* Na4SrCaV8O24 (P422): HSEsol (remark: doubtful: it includes the strain energy of another functional's geometry) energy of mixing from Na2SrV4O12 and Na2CaV4O12 in the P4/nbm structure 0.933 meV/atom